Simulation summary

[our DFT code (r2SCAN)] Si-face 3C-SiC(111) with mixed H/I/OLi termination (1/3 ML each) under −0.5% strain: ionization energy = 4.93 eV
[r²SCAN] NiMgSi [Pnma, no. 62]: mass per unit volume = 4.37 g/cm^3, energy relative to the most stable decomposition products = -34 meV per atom, cohesive energy per atom = 4.11 eV atom⁻¹, N(E_F) = 0.36 per eV per atom
[PBE] NbTc [Pm-3m], (100) surface: γ_surf = 2.86 J/m^2
[r²SCAN] Ir2BaB2 [I4/mmm, no. 139]: mean atomic volume = 17.8 A^3/atom
[r²SCAN] Sn2TeO7 [C2221], (710) surface: semilocal ionization energy = 8.78 eV, electron affinity (semilocal DFT) = 7.50 eV
[PBE] BaAgP [P63/mmc]: magnetization M = 0.00 μ_B/atom
[VASP (PBEsol with hybrid band edges)] GaAs containing 10^18.4 Be atoms/cm³, grown at 500 °C and anion richness 0.5 (0 = anion-poor, 1 = anion-rich): log10 of the hole concentration in cm⁻³ = 18.40, acceptor level measured from the valence-band edge = 0.0202 eV, log10(compensating charge concentration [cm^-3]) = 12.86, supersaturation of the dopant = -0.269 eV
[PET-MAD, harmonic (on a structure that the potential relaxed and DFT didn't)] BaTh3Au2 [P4/mmm]: minimum optical mode frequency at Γ from a machine-learning force field (MLFF, imaginary modes negative) = 38 cm⁻¹, MLIP highest zone-center phonon frequency without the non-analytical correction = 109 cm⁻¹, lowest phonon frequency at cell-doubling wavevectors from a machine-learning potential (negative if imaginary) = -16 cm⁻¹, frequency of the most unstable phonon mode with a machine-learned interatomic potential (negative, or 0 if all modes are stable) = -16 cm⁻¹, highest phonon frequency from a machine-learned interatomic potential = 109 cm⁻¹
[VASP (PBEsol with hybrid band edges)] MoS2 doped to 10^17.85 cm⁻³ with phosphorus and grown at 680 °C in 10^0 bar of hydrogen with the anion chemical potential a fraction 0.75 of the way from the anion-poor to the anion-rich limit (remark: hydrogen from H2 or its compound with the anion, whichever gives it the lower chemical potential; in holes, at the solubility limit): log10 of the doping limit in cm⁻³ = 15.70
[r²SCAN] cubic sodium tungsten bronze (WNaO3), (1 1 0) surface: γ_surf = 1.62 J/m^2
[r²SCAN] CsYAu4 [P6/mmm]: mass per unit volume = 9.91 g/cm^3, cohesive energy per atom = 3.68 eV atom⁻¹, N(E_F) = 0.26 per eV per atom
[r²SCAN] Hf3Te2 [I4/mmm, no. 139]: magnetization M = 0.00 μ_B/atom
[r²SCAN] PtGa [P213]: mass per unit volume = 14.76 g/cm^3, energy relative to the most stable decomposition products = 35 meV per atom, cohesive energy per atom = 4.92 eV atom⁻¹, N(E_F) = 0.22 per eV per atom
[r²SCAN] SnPd2Ba2 [C2/c, no. 15]: mean atomic volume = 28.1 A^3/atom
[r²SCAN] Pd2YCa [P1, no. 1]: mean atomic volume = 23.4 A^3/atom
[PBE] MoPt2-type Pt2V [Immm, no. 71]: calculated E_g = 0.00 eV
[r²SCAN] ZnCaSrF6 [Cmcm, no. 63]: mean atomic volume = 14.0 A^3/atom
[r²SCAN] Ag2CoZr2 [I4/mmm, no. 139]: mass per unit volume = 8.43 g/cm^3, energy relative to the most stable decomposition products = 37 meV per atom, cohesive energy per atom = 4.51 eV atom⁻¹, N(E_F) = 0.45 per eV per atom
[HSE06+D3] PbTi2O6 [P42/mnm]: calculated minimum vertical gap between the valence and conduction bands = 2.55 eV, mass per unit volume = 6.60 g/cm^3, energy relative to the most stable decomposition products = 54 meV per atom
[our DFT code (PBEsol)] Si: the Si(001) surface with 1 B and 1 C added, structure 0f9e2d: net change in energy since the start = -1.91 eV
[r2SCAN+rVV10] YbCs2I2Br2 [Cmmm, no. 65]: E_form = -1.92 eV atom⁻¹
[HSE06] K2Mg(SeO3)2 [R-3m]: calculated E_g = 6.08 eV
[r2SCAN+U ΔSCF, scaled to measurement] AlSr3O4F [I4/mcm, no. 140]: estimated lowest Eu²⁺ 4f→5d absorption energy = 2.61 eV
[PBE] LuRh3B [Pm-3m]: mass per unit volume = 11.31 g/cm^3, energy relative to the most stable decomposition products = -53 meV per atom, cohesive energy per atom = 6.31 eV atom⁻¹, N(E_F) = 0.76 per eV per atom